r2SCAN+rVV10 predicts that Y-substituted polar orthorhombic Hf0.25Zr0.75O2 with Y on 6.25% of cation sites and 1.56% of the O sites vacant to compensate it (no applied stress, one SQS realization with cell contents Zr23Hf7Y2O63) has an effective coordination number of Y of 6.4, a mean bond length of Y of 2.259 Å, an effective coordination number of Zr of 6.7, a mean bond length of Zr of 2.145 Å, an effective coordination number of Hf of 6.6 and a mean bond length of Hf of 2.126 Å.